| crystal | space group | system | experimental value | method | result |
|---|---|---|---|---|---|
| ScBN$_2$ | P4/mmm | - | - | DFT-PBEsol | wavenumber of the lowest-lying optical phonon at the Brillouin zone centre (negative if imaginary) -741.2 1/cm |
| rock-salt LaS | Fm$\bar{3}$m | - | - | DFT-PBE | near-Fermi-level density of states (DOS, window half-width ≈ 0.2 eV) 0.488 states/eV per atom; average electron speed at the Fermi level 8.362 10⁵ m/s; shear modulus (VRH average) 37.02 GPa; isotropic Young's modulus in the Voigt–Reuss–Hill (VRH) scheme 96.64 GPa; C$_{11}$ 196.2 GPa; C$_{12}$ 25.97 GPa |
| trigonal Te | P3$_1$21 | -2% uniaxial strain along [11-20] | unstrained Te (P3121): band gap 0.33 eV (298 K) | PBE+D3(BJ) | theoretical bandgap energy 0.00 eV |
| InLiMn2O4 | Pmm2 | - | - | DFT-PBEsol | near-Fermi-level density of states (DOS, window half-width ≈ 0.2 eV) 0.142 states/eV per atom; spin polarization near the Fermi level 49.08 %; largest local magnetic moment (spin contribution) 4.408 μ_B |